DFT results

## Si2C (disilicon carbide) (I-4m2), (100) surface, 6.5 Å film
LDA results
remark: doubtful: it includes the strain energy of another functional's geometry
specific surface energy: 1.81 J m⁻²

## BeZn3S2Se2 (R3m), (11-20) surface, 3.8 Å film
SG4 results
remark: doubtful: it includes the strain energy of another functional's geometry
specific surface energy: 0.34 J m⁻²

## Sc2PtPdGa4 (010) (Amm2), 4.2 Å film
PET-OMAD-S (machine-learned potential) results
specific surface energy: 1.47 J m⁻²

## LaTi2Rh2 (100) (I4/mmm), 6.4 Å film
r²SCAN+D3(BJ)-ATM+SOC results
specific surface energy: 1.90 J m⁻²

## ZrPd2O6 (11-20) (P-31m), 10.2 Å film
HSE06 results
specific surface energy: 1.69 J m⁻²

## NaLi2LaP2 (P-3m1), (11-20) surface, 10.7 Å film
PET-MAD-S 1.6+D3(BJ) (machine-learned potential) results
specific surface energy: 1.19 J m⁻²

## Ti3MoGa2 (110) (P4/mmm), 6.8 Å film
r²SCAN+SOC results
specific surface energy: 1.99 J m⁻²

## MnFe2CoNi2 (110) (P4mm), 5.2 Å film
HSEsol results
remark: doubtful: it includes the strain energy of another functional's geometry
specific surface energy: 1.61 J m⁻²

## BaBi2O6 (10-11) (P-31m), 11.1 Å film
r²SCAN+rVV10 results
specific surface energy: 0.83 J m⁻²

## Rb2PtTe2 (100) (Immm), 4.0 Å film
HISS+SOC results
remark: doubtful: it includes the strain energy of another functional's geometry
specific surface energy: 0.51 J m⁻²

## Ca2Ni3O8 (110) (C2/m), 5.0 Å film
HSEsol results
remark: doubtful: it includes the strain energy of another functional's geometry
specific surface energy: 1.25 J m⁻²

## RbLiCdS2 (010) (C2/m), 6.3 Å film
PBEsol results
specific surface energy: 0.46 J m⁻²

## SnTe2 (tin ditelluride) (P-3m1), (0001) surface, 22.8 Å film
HISS results
remark: doubtful: it includes the strain energy of another functional's geometry
specific surface energy: 0.01 J m⁻²

## SrBi2O6 (11-20) (P-31m), 8.4 Å film
r²SCAN results
specific surface energy: 1.08 J m⁻²

## Zr2PdSi2 (100) (Immm), 7.6 Å film
r²SCAN+SOC results
remark: doubtful: it includes the strain energy of another functional's geometry
specific surface energy: 2.23 J m⁻²

## NaRaIrH6 (110) (F-43m), 8.4 Å film
HSE06 results
remark: doubtful: the cells may differ in a second way, such as a distortion that only some of them made, so their differences needn't come from the stated change
specific surface energy: 0.38 J m⁻²

## TaSn (001) (P2_13), 5.4 Å film
optB88-vdW results
specific surface energy: 1.11 J m⁻²

## PdAu2In6 (001) (Immm), 20.6 Å film
r²SCAN results
specific surface energy: 0.74 J m⁻²

## Ba5Zn4Ga (110) (P4/mmm), 5.6 Å film
r²SCAN results
specific surface energy: 0.46 J m⁻²

## TiNb (Pm-3m), (110) surface, 4.6 Å film
HSE06 results
remark: doubtful: it includes the strain energy of another functional's geometry
specific surface energy: 1.93 J m⁻²

## FeTi2Si2 (C2/m), (010) surface, 5.6 Å film
r²SCAN results
remark: doubtful: the cells may be in different spin or electronic states, so their differences needn't come from the stated change
specific surface energy: 2.42 J m⁻²

## Hf4RhPd (100) (Cmmm), 4.6 Å film
HSE06 results
remark: doubtful: it includes the strain energy of another functional's geometry
specific surface energy: 1.87 J m⁻²

## Ag2Cu3In (010) (Cm), 9.1 Å film
HSE06 results
remark: doubtful: it includes the strain energy of another functional's geometry
specific surface energy: 1.07 J m⁻²

## AuAg2 (100) (Immm), 8.5 Å film
EAM (force field) results
specific surface energy: 1.14 J m⁻²

## KNaPdS2 (010) (Cmc2_1), 5.5 Å film
r²SCAN+D3(BJ)+SOC results
remark: doubtful: it includes the strain energy of another functional's geometry
specific surface energy: 0.59 J m⁻²

## Nb2MoZn (110) (P4/mmm), 6.9 Å film
r²SCAN+SOC results
remark: doubtful: it includes the strain energy of another functional's geometry
specific surface energy: 2.35 J m⁻²

## Ca5Ag4Zn (P4/mmm), (110) surface, 7.8 Å film
MACE-MPA-0 (machine-learned potential) results
specific surface energy: 0.54 J m⁻²

## TiVMo2N4 (11-20) (P3m1), 4.2 Å film
r²SCAN results
specific surface energy: 2.61 J m⁻²

## MgHfNiZn (F-43m), (110) surface, 6.7 Å film
HSE06 results
remark: doubtful: it includes the strain energy of another functional's geometry
specific surface energy: 1.55 J m⁻²

## ZrTaSi (100) (P4/nmm), 3.8 Å film
optB88-vdW results
remark: doubtful: it includes the strain energy of another functional's geometry
specific surface energy: 2.42 J m⁻²

## CsRb2LaF6 (C2/m), (010) surface, 10.5 Å film
HSE06 results
specific surface energy: 0.23 J m⁻²

## TaMoO4 (110) (I4_1md), 7.3 Å film
r²SCAN+D3(BJ)-ATM results
specific surface energy: 1.58 J m⁻²